DFT results

- Sr$_{2}$RhIrO$_{6}$ [C2/m]: DFT-r2SCAN K/G 1.96, speed of sound (longitudinal) 6.04 km/s, shear-wave speed c$_{s}$ 3.33 km/s, average acoustic velocity 3.71 km/s, Debye temperature (Θ$_{D}$) 479 K, minimum phonon thermal conductivity 1.3 W/m·K